compound; symmetry; case; method; remark; result
ScHf2NiCu2Al3; Amm2, no. 38; (010) surface plane, 11.1 Å thin film; HSE06 hybrid DFT; -; electron work function 3.51 eV
YScTe; P4/nmm, no. 129; (100) surface plane, 12.6 Å thin film; r2SCAN+SOC; doubtful: it includes the strain energy of another functional's geometry; γ_surf 0.90 J/m2
Sc3CF3; R-3, no. 148; sheet, thickness 1 layer; HSE06+D3(BJ); -; electron work function 3.05 eV
MgYAu2Zn2; P-3m1, no. 164; (11-20) surface plane, 6.7 Å thin film; DFT (PBEsol); -; D(E) averaged from about 0.2 eV below to about 0.2 eV above E_F 0.637 states/eV per atom
Rh4Cu5; I4/mmm; Ni substituting for Cu (next to 4 Cu and 8 Rh), 1 in 15; HSE06 hybrid DFT; -; substitution energy 0.21 eV
Co2Pt2Cu3; C2/m; (001) surface, 11.9 Å film; HISS; doubtful: it includes the strain energy of another functional's geometry; γ_surf 1.58 J/m2
MgSn3Zn2O6; Cm, no. 8; -; r2SCAN+D3(BJ); -; "theoretical largest E_g near the Fermi energy 2.203 eV; theoretical highest occupied to lowest unoccupied eigenvalue gap 2.203 eV"
CuBC4N4; P-43m, no. 215; Se substitutional on N, 25% Se-doped; HLE17; -; "net magnetic moment of the simulation cell (spin only) 0.999 Bohr magnetons; largest single-site spin moment (m_max) 0.573 Bohr magnetons"
SrWO3; Imma, no. 74; -; DFT-LDA; -; D(E) averaged from about 0.4 eV below to about 0.4 eV above E_F 0.327 states/eV per atom
MgGeP2O8; C2/m, no. 12; -; r2SCAN meta-GGA; -; "theoretical largest E_g near the Fermi energy 4.315 eV; theoretical highest occupied to lowest unoccupied eigenvalue gap 4.315 eV"
FeCoPt; P-6m2, no. 187; -; SevenNet-l3i5 (machine-learned potential); without LO-TO splitting; highest Γ-point phonon frequency 223 cm-1
YAsO; Cm; Cl substituting for O, 1 in 10; DFT (PBEsol); -; D(E) averaged from about 0.4 eV below to about 0.4 eV above E_F 0.162 states/eV per atom
TiSn3S6Se2; P3m1; neutral Li interstitial, 36-atom cell; DFT-LDA; -; "theoretical highest occupied to lowest unoccupied eigenvalue gap 0.000 eV; theoretical largest E_g near the Fermi energy 0.212 eV"
CsGaSe2; C2, no. 5; neutral vacancy on the Ga sublattice (site 2 of 2), vs. pure elements, 32 atoms/cell; HSE06 hybrid DFT; doubtful: it includes the strain energy of another functional's geometry; defect formation enthalpy ΔH_f 4.34 eV
Ti2TaMoS8; Imm2, no. 44; -; rev-vdW-DF2; -; "cell parameter a 3.286 Å; unit-cell parameter b 24.14 Å; unit cell dimension c 5.694 Å; ρ 4.626 g cm⁻³; mean distance to the closest neighbouring atom 2.420 Å; average distance from Ti to its 6 nearest neighbors 2.428 Å"
Nb6PdGa; Pm-3, no. 200; neutral C interstitial, simulation box of 32 atoms; r2SCAN meta-GGA; -; D(E) averaged from about 0.4 eV below to about 0.4 eV above E_F 0.999 states/eV per atom
Cs2BaSn2S4; C2/m; (010) surface, 8.3 Å film; DFT (PBEsol); -; valence band maximum below the vacuum level 3.52 eV
CaCuAl; Pnma, no. 62; -; r2SCAN+D3(BJ)-ATM; -; E_form -0.29 eV/atom
V2Se3; C2/m, no. 12; sheet, thickness 1 layer; rVV10; -; electron work function 5.11 eV
ordered In0.25Al0.75P0.5As0.5; Cm, no. 8; (010) surface plane, 10.0 Å thin film; mTASK; -; valence band maximum below the vacuum level 5.75 eV
NbAu; P4/mmm, no. 123; (110) surface plane, 8.0 Å thin film; r2SCAN meta-GGA; -; D(E) averaged from about 0.2 eV below to about 0.2 eV above E_F 0.940 states/eV per atom
CoAuCuSn3; P-3m1; -; DFT-LDA; -; D(E) averaged from about 0.4 eV below to about 0.4 eV above E_F 0.520 states/eV per atom
Hf2Zr3N4; P-3m1, no. 164; (10-10) surface plane, 11.1 Å thin film; DFT-LDA; doubtful: it includes the strain energy of another functional's geometry; γ_surf 2.96 J/m2
La6GeTe3S2; C2/m, no. 12; P substitutional on Te (site 2 of 2), 1-in-9 replacement; PET-OMAD-S (machine-learned potential); -; substitution energy 0.17 eV